r²SCAN on r²SCAN+rVV10 geometries predicts that a surface Ir atom (bonded to 9 Ir, and to Br of the adsorbate; level with the adsorbate-free surface's top heavy atom; one of 6 alike) beside reacted Br2 (split into 2 × Br (on Ir)) on pristine iridium (111) substrate (at a coverage of 0.98/nm²) (remark: other products may be lower) has a ground-state partial charge on Ir from Bader analysis of 0.01 e, a final-state Bader charge of Ir, including the core-hole charge of -0.15 e and a spread of the Ir 4f7/2 initial-state shifts across like atoms (highest minus lowest) of 0.10 eV.